1. ordered Hf0.5Ti0.5TaO4 (Cm, monoclinic), phosphorus atom occupying an oxygen lattice site (P_{O}) (site 4 of 8), 1 out of 24: BEEF-vdW electronic DOS in a window of about ±0.4 eV centered on the Fermi energy 0.269 states/eV per atom
2. HfNb4C3 (P63/mmc, hexagonal): DFT-LDA electronic DOS in a window of about ±0.4 eV centered on the Fermi energy 0.555 states/eV per atom
3. CaSc2Pd2 (P4/mbm, tetragonal), neutral interstitial hydrogen (H_{i}), supercell of 30 atoms: HSE electronic DOS in a window of about ±0.4 eV centered on the Fermi energy 0.583 states/eV per atom
4. Zr2TaGe2 (P4/mbm, tetragonal), neutral vacancy on the zirconium sublattice (V_{Zr}), supercell of 40 atoms: r²SCAN+D3(BJ) electronic DOS in a window of about ±0.4 eV centered on the Fermi energy 0.490 states/eV per atom